amorphous Al2O3 with 7.2 F per nm², with adsorbed BF3, molecular adsorption, coverage 0.90 nm⁻²; r2SCAN+rVV10 (remark: one small patch, and a learned potential made the glass; the surface is metastable, as it has a lower form; a bond of the surface opens); q_ads (Bader, net): -0.10 e; adsorption-induced change in vacuum level, ΔE_vac: 0.65 eV
TiCl4/monolayer WSe2, freestanding, molecular adsorption, coverage 0.66 nm⁻²; r2SCAN+rVV10; q_ads (Bader, net): -0.03 e; adsorption-induced change in vacuum level, ΔE_vac: 0.01 eV
SiBr4 adsorbed on amorphous HfO2 with 6.7 OH per nm², coverage 0.84 per nm², intact; r2SCAN+rVV10 (remark: one small patch, and a learned potential made the glass; at best metastable, as a reacted form is lower in r2SCAN+rVV10); q_ads (Bader, net): 0.12 e; adsorption-induced change in vacuum level, ΔE_vac: 1.48 eV
Cu(CH3N(CH3)CH2CH(CH2)O) adsorbed on Al-terminated θ-CuAl2(001); rev-vdW-DF2; total net Bader charge summed over the adsorbate atoms: -2.09 e; ΔΦ (after minus before adsorption) at one adsorbate per 1.46 nm²: -0.87 eV; highest adsorbate normal-mode frequency (harmonic approximation): 3045 cm^-1
CH3N(CH3)CH2C(CH2)O adsorbed on the Cu (111) facet; rev-vdW-DF2; total net Bader charge summed over the adsorbate atoms: -0.50 e; ΔΦ (after minus before adsorption) at one adsorbate per 0.9 nm²: -1.26 eV; highest adsorbate normal-mode frequency (harmonic approximation): 3086 cm^-1
CH2CN adsorbed on the Ni (111) facet; rev-vdW-DF2; total net Bader charge summed over the adsorbate atoms: -0.68 e; ΔΦ (after minus before adsorption) at one adsorbate per 0.85 nm²: -0.43 eV; highest adsorbate normal-mode frequency (harmonic approximation): 3078 cm^-1
Ir(C2H4)(CO)3 adsorbed on the Ir (111) facet; rev-vdW-DF2 (remark: a ligand is bound by another atom than usual; some starts fell apart, so it may be short-lived); total net Bader charge summed over the adsorbate atoms: -0.43 e; ΔΦ (after minus before adsorption) at one adsorbate per 1.03 nm²: -0.28 eV; highest adsorbate normal-mode frequency (harmonic approximation): 3137 cm^-1
RhCl2 adsorbed on Rh(211); rev-vdW-DF2; total net Bader charge summed over the adsorbate atoms: -0.55 e; ΔΦ (after minus before adsorption) at one adsorbate per 1.07 nm²: 0.09 eV; highest adsorbate normal-mode frequency (harmonic approximation): 243 cm^-1
BHOC(CH3)(CHC(CH3)(O)) adsorbed on Mo(110); rev-vdW-DF2; total net Bader charge summed over the adsorbate atoms: -1.66 e; ΔΦ (after minus before adsorption) at one adsorbate per 1.12 nm²: -0.40 eV; highest adsorbate normal-mode frequency (harmonic approximation): 3027 cm^-1
Ta(NH2)Br5 adsorbate on an ε-TaN(10-11) slab with N termination; rev-vdW-DF2 (remark: some starts fell apart, so it may be short-lived); total net Bader charge summed over the adsorbate atoms: -1.19 e; ΔΦ (after minus before adsorption) at one adsorbate per 1.12 nm²: 0.05 eV; highest adsorbate normal-mode frequency (harmonic approximation): 3456 cm^-1
Si(OEt)4 adsorbed on α-cristobalite SiO2(101) with 4.9 Si-CH3 per nm², molecular adsorption, coverage 0.61 nm⁻²; r2SCAN+rVV10; q_ads (Bader, net): 0.00 e; adsorption-induced change in vacuum level, ΔE_vac: -0.06 eV
Si2 on Si-terminated tetragonal MoSi2(112); rev-vdW-DF2 (remark: the surface itself rearranges); total net Bader charge summed over the adsorbate atoms: 0.17 e; ΔΦ (after minus before adsorption) at one adsorbate per 1.24 nm²: 0.21 eV; highest adsorbate normal-mode frequency (harmonic approximation): 356 cm^-1